Calculated properties

Compound	System	Theory	Remark	Result
t-HfO2 (101) slab in vacuum (P42/nmc, 6 cation layers)	indexed on a 3.6 × 3.6 × 5.2 Å cell, with 2 H2O taken up on each face, doped with 2 La for Hf and 1 O vacancy per 45 Å² cell, dopants in the outermost cation layer at the face with the lower vacuum level before doping	r2SCAN+rVV10	not checked against measurements; includes the doped film's leaving its phase; includes a lasting rearrangement of the host	solution energy (hexagonal La2O3 consumed, monoclinic HfO2 formed) -0.757 eV per La
free-standing (-111) slab of monoclinic (P21/c) ZrO2 with 6 cation layers	clean film with 2 La on the Zr sublattice and 1 O vacancy per cell (A = 44 Å²), La in the second-outermost cation layer	PBEsol on r2SCAN+rVV10 geometries	not checked against measurements; includes a move of the O vacancy to the surface	solution energy (hexagonal La2O3 consumed, monoclinic ZrO2 formed) 0.432 eV per La; vacuum-level offset of the doped film minus that of the undoped film (dopant-side face relative to the opposite face) -0.05 eV